[DFT-r2SCAN] (301) SnSi9 surface (P2_1): surface formation energy = 1.32 J m-2
[r2SCAN+rVV10] Cu3AsS4 (P-43m), (210) surface (remark: perhaps lowered by a distortion): surface formation energy = 0.04 J m-2